Rh2In3 (space group P-3m1); DFT (LDA); minimum optical phonon frequency ω_min at the Γ point (imaginary modes negative) 108.6 1/cm
Sc2AlN3 (space group I4/mmm), at 1.5 GPa; PET-MAD-S 1.6+D3(BJ) (machine-learned potential); cell volume per atom 10.2 Å³/atom
Mn9Co2Pt (space group P-3m1); DFT (LDA) (remark: doubtful: it includes the strain energy of another functional's geometry); ΔH_mix relative to Mn3Co (Pm-3m) and Mn3Pt (Pm-3m) 14.87 meV per atom
Ti2Rh4SiGe (space group Cmmm), +0.75% biaxial strain in the (001) plane; DFT-PBEsol; lattice parameter a 5.587 Å; lattice parameter b 7.144 Å; lattice parameter c 5.527 Å; ρ_calc 9.154 g/cm3; average nearest-neighbor distance ⟨dNN⟩ 2.651 Å; shortest Si–X distance (X in the first shell) 2.647 Å
Cs2RbTlCl4 (space group I4/mmm), +1% uniaxial strain along [001]; PET-OMAD-S (machine-learned potential); minimum optical phonon frequency ω_min at the Γ point (imaginary modes negative) -55.43 1/cm
LiNbO3-type zinc metatitanate (space group R3c), -3% biaxial strain in the (0001) plane; DFT (LDA); computed direct band gap 2.678 eV [lab value: unstrained ZnTiO3 (R-3): band gap = 3.1 eV]
InAu2AsS4 (space group P1), at 4 GPa; DFT-PBEsol; lattice parameter a 6.282 Å; lattice parameter c 6.104 Å; ρ_calc 7.441 g/cm3; average nearest-neighbor distance ⟨dNN⟩ 2.333 Å; shortest As–X distance (X in the first shell) 2.279 Å; maximum distance from As to its first-shell neighbors 2.318 Å
InGa2AlP4 (space group P-42m), +1% biaxial strain in the (001) plane, other dimensions held; DFT-PBEsol; energy relative to the unstrained structure 2.060 meV per atom; mean in-plane stress σ∥ (positive = tensile) 1.712 GPa
C7Si9 (space group R3m); DFT-PBEsol; E_form 0.46 eV atom⁻¹
CuGa3P2Te2 (space group P-4m2), on the lattice of CuGa3P2Se2; r²SCAN+D3(BJ); computed bandgap 0.53 eV
SiGe (space group Pmma); DFT (LDA); total energy per atom referenced to the zinc-blende (B3) structure -7.76 meV per atom
Ba2Sn (space group I4/mmm); DFT-PBEsol; ρλ product along [001] 46.63 10⁻¹⁶ Ω m²
K5AuI2Br2 (space group Cm); DFT-PBEsol; cell volume per atom 38.5 Å³/atom
MgRh5 (space group P-62m), +1% biaxial strain in the (0001) plane; DFT-PBEsol; minimum optical phonon frequency ω_min at the Γ point (imaginary modes negative) 133.3 1/cm
Sn3Ge2C (space group I-4m2), -1% uniaxial strain along [001]; DFT-r2SCAN; minimum optical phonon frequency ω_min at the Γ point (imaginary modes negative) 51.63 1/cm
Mg2Cd5STe6 (space group R3m), +2.4% biaxial strain in the (0001) plane, other dimensions held; B3LYP+SOC; computed direct band gap 1.048 eV; energy relative to the unstrained structure 10.05 meV per atom; mean in-plane stress σ∥ (positive = tensile) 1.821 GPa